{"compound": "C-doped hBN (dopants on B sites (-1,0), (1,1) and N sites (-1,-1), (0,0)) at a lattice strain of (−1, −1)%", "method": "ΔSCF with r²SCAN", "triplet above the ground state [eV]": 2.90}